Computed values

The (0 1 0) surface plane of manganese iron boride (MnFeB₂) [Amm2] (8.7-Å-thick slab) was studied in HISS, where its E_vac − EF equals 4.07 eV. Sc4Te3Se [C2/m] was studied in PBEsol, where its E_f equals -1.30 eV atom⁻¹.